- rhombohedral ordered Cd0.5Zn0.5S(11-20) slab (R3m), 4.0 Å film: HSE06@PBE calculated direct band gap 3.385 eV
- Be2MnCo (Fm-3m): DFT (PBEsol) density of states N(E) averaged over approximately E_F ± 0.2 eV 0.406 states/eV per atom, mean carrier speed at the Fermi energy 4.519 10⁵ m/s, spin polarisation in the vicinity of the Fermi level -28.67 %, largest local spin magnetic moment μ_spin 2.455 μB